First-principles data

YGaNpO6 (yttrium gallium neptunium oxide) (P-31c, #163) was studied in r²SCAN shifted to the HSE06 gap, where its long-wavelength index of refraction equals 2.06, its clamped-ion dielectric permittivity ε(∞) equals 4.24, its refractive index at 589 nm equals 2.11, its static electronic birefringence equals 0.110, its birefringence at 589 nm equals 0.122 and its Abbe number equals 27.
Fe2Ir9Cu intermetallic (P4/mmm, #123) was studied in r2SCAN, where its first-neighbor distance r(Fe–Ir) equals 2.66 Å, its nearest-neighbour Ir–Ir distance equals 2.68 Å and its first-neighbor distance r(Ir–Cu) equals 2.69 Å.
Within r2SCAN, Zr6CuSe2 (zirconium copper selenide) (P-62m, #189) is found to have a volume of 19.7 Å3/atom.
Within r2SCAN, Ca2Rh4GaGe3 (calcium rhodium gallium germanide) (P-4m2, #115) is found to have a width of the photon-energy range with hyperbolic dispersion of 0.00 eV and an average interband ε₂ between 800 and 2500 nm of 43.
Within r²SCAN+rVV10 shifted to the HSE06 gap, RbLiTeS3 (Cmcm) is found to have a long-wavelength index of refraction of 4.18, a clamped-ion dielectric permittivity ε(∞) of 17.5, a refractive index at 589 nm of 3.57, a static electronic birefringence of 3.085, a birefringence at 589 nm of 1.002 and a threshold energy for direct absorption of 1 per micrometer of 0.59 eV.
Within r2SCAN, Sc2SeS2 (Immm) is found to have a modulus of rigidity (G) of 37.9 GPa, an E of 94.1 GPa, a Poisson's ratio of 0.24, a density ρ of 3.39 g/cm^3, a bulk modulus B of 58.0 GPa and an A^U of 0.82.
Within r2SCAN, NiZnSn intermetallic (P4/nmm, #129) is found to have a wavelength at the reflectance minimum of 500 nm and a dip reflectance of 42 %.
PaTi2O6 (P-31m) was studied in HSE06, where its calculated direct gap E_g^dir equals 1.41 eV and its calculated energy gap including spin-orbit interaction equals 1.29 eV.